Calculated properties

crystal  system  theory  result
third intermediate in the aqueous cleavage of the Si-O bond of Si(NH2)3-OSiH3 (a cluster model of silicon oxynitride) by water (helped by H3PO4)  3 further explicit waters, etchant at 1 mol/L, associative path; at this point: adduct  B3LYP-D4/C-PCM  Si–O_LG distance (LG: leaving group) 1.645 Å
aqueous Si(OSiH3)(OH)F-OSiH3  before any attack on the bond shown by the dash  B3LYP-D4/C-PCM  Si–O_LG distance (LG: leaving group) 1.603 Å
second intermediate in the aqueous cleavage of the Si-O bond of Si(OH)F2-OH by HF with H3O⁺  3 further explicit waters, etchant at 1 mol/L, its parts already together, associative path; at this point: adduct  B3LYP-D4/C-PCM  Si–O_LG distance (LG: leaving group) 1.846 Å
first-order saddle point on the gas-phase potential energy surface for Si(OCH3)3(CH2CH2CH3) + HOSiH2OSiH2OH → Si(OCH3)2(CH2CH2CH3)(OSiH2OSiH2OH) + CH3OH  singlet path; second reactant: a molecular model of a pair of neighbouring silanols; surface modeled: silica  ωB97X-D3(BJ)  Si-O distance (breaking bond) 1.82 Å; order of the breaking silicon-oxygen bond from Mayer analysis 0.79; H-O distance (breaking bond) 1.28 Å; order of the breaking hydrogen-oxygen bond from Mayer analysis 0.34; r(Si–O) for the bond being formed 1.97 Å; Mayer bond order (MBO) of the Si–O bond being formed 0.63
transition state of the gas-phase ligand exchange Pt(acac)2 + Si2H6 → PtH(acac) + CH3C(O)CHC(CH3)OSiH2SiH3  singlet path, step 1 of 2; acac: acetylacetonate  ωB97X-D3(BJ)  r(Si–O) for the bond made in the reaction 3.16 Å; Mayer bond order (MBO) of the Si–O bond created during the reaction 0.00
first transition state in the aqueous cleavage of the Si-O bond of Si(OPO(OH)2)(OSiH3)2-OSiH3 (a cluster model of SiO2) by acid hydrolysis with H3O⁺  3 further explicit waters, etchant at 1 mol/L, associative path; at this point: Si-O forms  B3LYP-D4/C-PCM  Si–O_LG distance (LG: leaving group) 1.618 Å; magnitude of the imaginary frequency ν‡ 85 cm-1; bond-forming Si–O distance 2.203 Å; entering group–reaction centre–leaving group angle 83 °
second transition state in the aqueous cleavage of the Si-O bond of Si(OH)2(O⁻)-OSiH3 (a cluster model of SiO2 in an alkali) by H3PO4  3 further explicit waters, etchant at 1 mol/L, associative path; at this point: Si-O breaks and H transfer  B3LYP-D4/C-PCM  Si–O_LG distance (LG: leaving group) 1.908 Å; magnitude of the imaginary frequency ν‡ 680 cm-1
second intermediate in the aqueous cleavage of the Si-O bond of Si(CH=CH2)(OH)2-OSiH3 (a cluster model of a low-k film or a silane's monolayer) by HF with H3O⁺  3 further explicit waters, etchant at 1 mol/L, its parts already together, associative path; at this point: adduct  B3LYP-D4/C-PCM  Si–O_LG distance (LG: leaving group) 1.936 Å; Si–F distance to the incoming group 1.699 Å; angle between the newly formed bond and the leaving-group bond 174 °
the first intermediate in the aqueous cleavage of the Si-O bond of Si(OSiH3)2(CH3)-OSiH3 (a cluster model of a low-k organosilicate) by water  3 further explicit waters, in pure water, associative path; at this point: adduct  B3LYP-D4/C-PCM  Si–O_LG distance (LG: leaving group) 1.792 Å
the second transition state in the aqueous cleavage of the Si-O bond of Si(OH)3-OSn(OH)3 (a cluster model of a silicate of Sn) by HF2⁻  3 further explicit waters, etchant at 1 mol/L, associative path; at this point: H transfer  B3LYP-D4/C-PCM  Si–O_LG distance (LG: leaving group) 1.635 Å; magnitude of the imaginary frequency ν‡ 648 cm-1
gas-phase reaction Si(CH3)3(OCH3) + SiF(OH)(OSiH3)2 → Si(CH3)3(OSiF(OSiH3)2) + CH3OH  second reactant: a molecular model of a silanol beside a fluoride; surface modeled: silica  ωB97X-D3(BJ)  distance between the Si and O atoms of the reacting bond in the first reactant 1.66 Å; Mayer bond order of the reacting Si-O bond in the first reactant 1.12; Hirshfeld charge of Si in the first reactant 0.43 e; length of the hydrogen–oxygen bond that reacts in the second reactant 0.96 Å; Mayer's bond order for the reacting hydrogen-oxygen bond in the second-listed reactant 0.93
second transition state in the aqueous cleavage of the Si-O bond of Si(OH)-O at a bridgehead of the cage Si(OSiH2O)3SiH (a cluster model of SiO2) by OH⁻  3 further explicit waters, etchant at 1 mol/L, associative path; at this point: Si-O breaks  B3LYP-D4/C-PCM  Si–O_LG distance (LG: leaving group) 2.328 Å; magnitude of the imaginary frequency ν‡ 187 cm-1